First-principles data

Task: estimate the DFT-PBEsol result for Ba₂SrMg (space group P4mm, No. 99).
Answer: C13 10.43 GPa, C33 14.04 GPa, C44 11.57 GPa, ν (Hill average) 0.248, isotropic aggregate VP 2.530 km s⁻¹ and transverse sound velocity vt of the polycrystalline aggregate 1.464 km s⁻¹

Q: What does DFT-PBEsol give for Rh₂Co (space group P3̄m1, No. 164)?
A: The C13 is 139.7 GPa, the C33 is 511.1 GPa, the C44 is 128.2 GPa, the maximum site-projected spin moment is 1.753 μB, the ν (Hill average) is 0.266 and the isotropic aggregate VP is 6.356 km s⁻¹.

Q: What does DFT-PBEsol give for V₂CGe (space group R3m, No. 160)?
A: The C13 is 145.7 GPa, the C33 is 332.0 GPa, the C44 is 153.0 GPa, the ν (Hill average) is 0.258, the isotropic aggregate VP is 7.293 km s⁻¹ and the transverse sound velocity vt of the polycrystalline aggregate is 4.164 km s⁻¹.

Task: estimate the CAM-B3LYP+SOC result for ScInW₂O₈ (space group P3̄m1, No. 164).
Answer: C13 12.33 GPa, C33 24.39 GPa, C44 11.71 GPa and ν (Hill average) 0.264

Task: estimate the DFT-PBEsol result for MnFe3CoNi (space group P4mm) (remark: doubtful).
Answer: C13 147.2 GPa, C33 320.4 GPa, C44 162.9 GPa, maximum site-projected spin moment 2.381 μB, ν (Hill average) 0.251 and isotropic aggregate VP 6.356 km s⁻¹

Task: estimate the DFT-PBEsol result for SrAgCu (space group P6̄m2, No. 187).
Answer: C13 33.24 GPa, C33 50.09 GPa, C44 24.65 GPa, ν (Hill average) 0.312, isotropic aggregate VP 3.528 km s⁻¹ and transverse sound velocity vt of the polycrystalline aggregate 1.843 km s⁻¹

Task: estimate the DFT-PBEsol result for La₅Y₃S₈ (space group R3̄m, No. 166).
Answer: C13 79.90 GPa, C33 125.9 GPa, C44 76.23 GPa and ν (Hill average) 0.291

Q: What does DFT-PBEsol give for PtBi₂Se (space group R3̄m, No. 166)?
A: The C13 is 81.67 GPa, the C33 is 121.1 GPa, the C44 is 40.59 GPa, the ν (Hill average) is 0.377, the isotropic aggregate VP is 3.104 km s⁻¹ and the transverse sound velocity vt of the polycrystalline aggregate is 1.380 km s⁻¹.